Formula  Space group  System  Method  Remark  Result
Au2AgZn  -  (110) thin film, approximately 10 Å thick, with In on the outermost Ag sites  r2SCAN  doubtful  DOS near E_F (about ±0.2 eV) 0.297 states/eV per atom
YAuCuSi2  I-4m2  -  r2SCAN  -  DOS near E_F (about ±0.2 eV) 0.200 states/eV per atom
Ag2CuSnTe4  I-42m  (100) facet, t_film = 9.2 Å  r2SCAN  -  DOS near E_F (about ±0.2 eV) 0.485 states/eV per atom
Heusler MgNi2In  Fm-3m  (110) surface, 8.6 Å film  WC  -  DOS near E_F (about ±0.2 eV) 0.508 states/eV per atom
Y2CoZn  Fm-3m  (110) facet, t_film = 9.6 Å  HSE06  -  DOS near E_F (about ±0.2 eV) 0.736 states/eV per atom
PtCu2  P-3m1  -  r2SCAN  -  DOS near E_F (about ±0.2 eV) 0.352 states/eV per atom
WCo3Al2  P4/mmm  (101) facet, t_film = 5.3 Å  PBEsol  -  DOS near E_F (about ±0.2 eV) 0.919 states/eV per atom
Hf2RuRh  P4/mmm  (110) facet, t_film = 4.5 Å  LDA  -  DOS near E_F (about ±0.2 eV) 0.704 states/eV per atom
ZrPd2In  Fm-3m  (110) surface, 6.9 Å film  PBEsol  doubtful: the k-mesh, or the interpolation on it, may be too coarse  DOS near E_F (about ±0.2 eV) 0.561 states/eV per atom
ScHfAu4  P4/mmm  -  OFR2  -  DOS near E_F (about ±0.2 eV) 0.266 states/eV per atom
ZrPt2Si2  P4/nmm  -  optPBE-vdW  -  DOS near E_F (about ±0.2 eV) 0.445 states/eV per atom
Mn3Ni2  P4/mmm  (001) facet, t_film = 7.6 Å  r2SCAN  -  DOS near E_F (about ±0.2 eV) 0.647 states/eV per atom; spin polarisation near the Fermi level -46.52 %; maximum atom-resolved spin moment 3.760 μB
RhZn2Ga  P63/mmc  (0001) surface, 11.9 Å film  LDA  -  DOS near E_F (about ±0.2 eV) 0.474 states/eV per atom
Mn2ZnC  R-3m  (11-20) surface, 8.4 Å film  HISS  -  DOS near E_F (about ±0.2 eV) 0.239 states/eV per atom; spin polarisation near the Fermi level -19.11 %; maximum atom-resolved spin moment 3.486 μB
TiZrTaSe6  R3  isolated sheet, layer number N = 1  r2SCAN+rVV10  doubtful  DOS near E_F (about ±0.2 eV) 0.450 states/eV per atom
ScIrBi  F-43m  (110) facet, t_film = 6.8 Å  LDA  -  DOS near E_F (about ±0.2 eV) 1.032 states/eV per atom
Fe4Pd4Ni5  I4/m  (100) facet, t_film = 14.0 Å  AM05  -  DOS near E_F (about ±0.2 eV) 0.848 states/eV per atom; spin polarisation near the Fermi level -67.83 %; maximum atom-resolved spin moment 3.174 μB
MoPt4  I4/mmm  -  r2SCAN+SOC  -  DOS near E_F (about ±0.2 eV) 0.895 states/eV per atom
YCu2Si2  -  (100) film, about 8 Å thick, with Au for the outermost Cu  r2SCAN  -  DOS near E_F (about ±0.2 eV) 0.421 states/eV per atom
TaMn  Pm-3m  (110) facet, t_film = 6.4 Å  optB88-vdW  -  DOS near E_F (about ±0.2 eV) 1.013 states/eV per atom; spin polarisation near the Fermi level -39.28 %; maximum atom-resolved spin moment 1.401 μB
Mg3Ag2Ga9  C2/m  (010) surface, 9.6 Å film  PBEsol  doubtful  DOS near E_F (about ±0.2 eV) 0.415 states/eV per atom
Sc4ZrZn  P4/mmm  (110) facet, t_film = 6.8 Å  r2SCAN+D3(BJ)-ATM  -  DOS near E_F (about ±0.2 eV) 1.808 states/eV per atom
TbIr2Ge2  P4/nmm  -  PBEsol  -  DOS near E_F (about ±0.2 eV) 1.811 states/eV per atom; spin polarisation near the Fermi level -72.16 %; maximum atom-resolved spin moment 5.881 μB
Fe5Ge  P-3m1  (11-20) facet, t_film = 4.0 Å  HSE06  -  DOS near E_F (about ±0.2 eV) 0.354 states/eV per atom; spin polarisation near the Fermi level -26.90 %; maximum atom-resolved spin moment 3.055 μB
Ti4SiC2Sb  P-6m2  (11-20) facet, t_film = 7.8 Å  HSE06  -  DOS near E_F (about ±0.2 eV) 0.305 states/eV per atom
Ta3Nb4  I4/mmm  (110) facet, t_film = 11.6 Å  r2SCAN  doubtful  DOS near E_F (about ±0.2 eV) 1.400 states/eV per atom
LaRhPtAl2  P4/nmm  -  PBEsol  -  DOS near E_F (about ±0.2 eV) 0.574 states/eV per atom
CaScSe2  P4/mmm  (110) facet, t_film = 5.6 Å  r2SCAN  -  DOS near E_F (about ±0.2 eV) 0.493 states/eV per atom
SrPd2ZnAl  I-4m2  (100) facet, t_film = 8.3 Å  HSE06  -  DOS near E_F (about ±0.2 eV) 0.411 states/eV per atom
HfZr3CN3  P4mm  -  HSE06  -  DOS near E_F (about ±0.2 eV) 0.253 states/eV per atom
ScPd2Sn  P6_3/mmc  (10-10) facet, t_film = 7.7 Å  r2SCAN  -  DOS near E_F (about ±0.2 eV) 0.692 states/eV per atom
Sc2InS  R-3m  (11-20) facet, t_film = 5.3 Å  r2SCAN  -  DOS near E_F (about ±0.2 eV) 0.743 states/eV per atom